Within rev-vdW-DF2, BH<sub>2</sub>OCH(CH<sub>2</sub>N(CH<sub>3</sub>)<sub>2</sub>)(CH<sub>3</sub>) adsorbed at the (111) facet of Cu is found to have a shortest bond from adsorbate B to surface Cu of 2.20 Å, a shortest bond from adsorbate H to surface Cu of 1.74 Å, a longest B-H bond length within the adsorbate of 1.28 Å, a B-O bond length within the adsorbate of 1.40 Å, a O-C bond length within the adsorbate of 1.43 Å and a C-C bond length within the adsorbate of 1.52 Å.
Within RPBE on r2SCAN+rVV10 geometries, one Li atom on free-standing monolayer 1H-WSe2 with O in place of one Se of the upper face (remark: the same calculation in r2SCAN+rVV10 missed its lab check) is found to have a binding energy (at its deepest site, against the free atom, positive if bound) of 1.16 eV, an energy relative to the free atom (at the transition state for passing through) of 2.73 eV, an energy relative to an adatom on the pristine sheet (at its deepest site) of -0.47 eV and an energy relative to an adatom on the pristine sheet (at the transition state for passing through) of 3.42 eV.